{"compound": "GeSSe", "system": "freestanding sheet", "method": "HSE06 hybrid DFT", "remark": "doubtful", "electron affinity [eV]": 5.79}
{"compound": "ZrAsBr", "system": "freestanding sheet, -1.2% uniaxial strain in its plane, at right angles to a shortest lattice vector", "method": "PW91", "remark": "doubtful", "electron affinity [eV]": 3.61}
{"compound": "SnO", "system": "sheet", "method": "DFT (PBE)", "electron affinity [eV]": 2.34}
{"compound": "WSSe", "system": "freestanding sheet, +2% uniaxial strain in its plane, at right angles to a shortest lattice vector", "method": "RPBE", "electron affinity [eV]": 3.60}
{"compound": "Ge2SbScSe5", "system": "freestanding sheet", "method": "HSE06 hybrid DFT", "remark": "doubtful", "electron affinity [eV]": 3.98}
{"compound": "GeBi2S2Te2", "system": "sheet, +3.2% uniaxial strain in its plane, at right angles to a shortest lattice vector, other dimensions held", "method": "DFT (PBEsol)", "remark": "doubtful", "electron affinity [eV]": 4.95}
{"compound": "cobaltous bromide (CoBr2)", "system": "freestanding sheet, on the lattice of CoCl2", "method": "r2SCAN meta-GGA", "electron affinity [eV]": 5.15}
{"compound": "Al4Te2SeS", "system": "freestanding sheet", "method": "DFT (PBE)", "remark": "doubtful", "electron affinity [eV]": 3.80}
{"compound": "HfSSe", "system": "freestanding sheet", "method": "DFT (PBEsol)", "electron affinity [eV]": 5.01}
{"compound": "zinc monoxide (ZnO)", "system": "freestanding sheet, +3% biaxial strain in its plane", "method": "PBE+D3", "electron affinity [eV]": 3.81}
{"compound": "AlB3N2P2", "system": "freestanding sheet", "method": "SCAN", "electron affinity [eV]": 3.55}
{"compound": "Ga4SeS3", "system": "freestanding sheet, -0.8% uniaxial strain in its plane, at right angles to a shortest lattice vector", "method": "DFT-LDA", "remark": "doubtful", "electron affinity [eV]": 3.98}